C14H24Si2 (space group C2/m)
functional: HSE06+D3
remark: doubtful
m<sub>e</sub>*: 2.33 m_0

ThCs₂Br₆ (space group Fm3̄m, no. 225), using the Cs₂ThI₆ cell parameters
functional: hybrid DFT (HSE06)
m<sub>e</sub>*: 0.45 m_0

SbS2 (space group C2/m), -1.5% biaxial strain in the (001) plane
functional: DFT (LDA)
m<sub>e</sub>*: 0.30 m_0

AgCN (space group R3m), +1% biaxial strain in the (11-20) plane
functional: rev-vdW-DF2
m<sub>e</sub>*: 0.65 m_0